First-principles data

Calculations on a (112̄0) slab of GaAlNAs in R3m (3.6 Å film) with MACE-MPA-0 (machine-learned potential) yield a surface energy of 0.33 J/m2.
Calculations on a (110) slab of zinc-blende GaN in F4̄3m (11.3 Å film) with WC (remark: doubtful: it includes the strain energy of another functional's geometry) yield a surface energy of 1.87 J/m2.
Calculations on the (11-20) surface of Zn2PI in R3m (8.1 Å film) with PET-MAD-S 1.6 (machine-learned potential) yield a surface energy of 0.35 J/m2.
With DFT (PBEsol), we obtain for a (100) slab of VO₂(R) (11.3 Å film) a surface energy of 0.70 J/m2.